RPBE//PBE0-D3(BJ) gives the gas-phase reaction Co(EtCp)2 → Co + [CH3][CH2][C]1[CH][CH][CH]([CH]2[CH][CH][CH][C]2[CH2][CH3])[CH]1 (remark: not checked against measurements; a ground state's spin is unsure) a ΔHr(T = 298 K) of 427.7 kJ mol⁻¹. PBE0-D3(BJ) predicts that the gas-phase reaction MoOBr4 → MoBr4 + O (remark: not checked against measurements) has a ΔHr(T = 298 K) of 427.1 kJ mol⁻¹ and an entropy of reaction at 298 K and 1 bar of 144 J/(mol K). PBE0-D3(BJ) predicts that the gas-phase reaction BiI3 + NH3 → BiI2(NH2) + HI (remark: not checked against measurements) has a 298 K reaction enthalpy of 124.4 kJ mol⁻¹ and an entropy of reaction at 298 K and 1 bar of 19 J/(mol K). CCSD(T)//PBE0-D3(BJ) gives the gas-phase reaction Zn(OEt)2 + HF → ZnF(OEt) + EtOH (remark: not checked against measurements) a 298 K reaction enthalpy of -23.0 kJ mol⁻¹. r2SCAN-D4//PBE0-D3(BJ) gives the gas-phase reaction SeH(iBu) → Se + isobutane (remark: not checked against measurements) a 298 K reaction enthalpy of 159.2 kJ mol⁻¹. optB88-vdW//PBE0-D3(BJ) predicts that the gas-phase reaction AlH2Cp → AlH2 + Cp (remark: not checked against measurements) has a ΔHr(T = 298 K) of 310.2 kJ mol⁻¹. optB88-vdW//PBE0-D3(BJ) predicts that the gas-phase reaction SiI3OCH(CH2N(CH3)2)(CH3) → SiI3OCH(CH2NCH3)(CH3) + CH3 (remark: not checked against measurements; a species has a lower, rearranged form) has a ΔHr(T = 298 K) of 274.9 kJ mol⁻¹. r2SCAN-D4//PBE0-D3(BJ) predicts that the gas-phase reaction Ti(C5Me5)(OMe)3 + SiH4 → Ti(C5Me5)H(OMe)2 + SiH3(OMe) (remark: not checked against measurements) has a 298 K reaction enthalpy of 57.3 kJ mol⁻¹. PBE0-D3(BJ) predicts that the gas-phase reaction ZnMe(OiPr) → ZnMe(OH) + propene (remark: not checked against measurements) has a 298 K reaction enthalpy of 64.0 kJ mol⁻¹ and an entropy of reaction at 298 K and 1 bar of 176 J/(mol K). ωB97M-V//ωB97X-D3(BJ) gives the gas-phase reaction SiCl3(CH2CH2CH3) + HOSiH2OSiH2OH → SiCl2(CH2CH2CH3)(OSiH2OSiH2OH) + HCl (second reactant: a molecular model of a pair of neighbouring silanols; surface modeled: silica) (remark: not checked against measurements) a ΔHr(T = 298 K) of -44.6 kJ mol⁻¹, a reaction Gibbs energy ΔrG at 100 °C and 1 bar of -26.7 kJ mol⁻¹, a reaction Gibbs energy ΔrG at 200 °C and 1 bar of -21.0 kJ mol⁻¹, a reaction Gibbs energy ΔrG at 300 °C and 1 bar of -15.3 kJ mol⁻¹ and a reaction Gibbs energy ΔrG at 400 °C and 1 bar of -9.5 kJ mol⁻¹. PBE0-D3(BJ) predicts that the gas-phase reaction Ga(NMe2)3 → GaH(NMe2)2 + MeN=CH2 (remark: not checked against measurements) has a 298 K reaction enthalpy of 119.2 kJ mol⁻¹ and an entropy of reaction at 298 K and 1 bar of 179 J/(mol K). PBE0-D3(BJ)//ωB97X-D3(BJ) predicts that the gas-phase oxidative addition Mo(CH2CHCH2)Cp(CO) + CH3OH → MoH(CH2CHCH2)(CH3O)Cp(CO) (remark: the same calculation in ωB97M-V missed its lab check on transition metals' reaction enthalpies) has a ΔHr(T = 298 K) of -48.0 kJ mol⁻¹.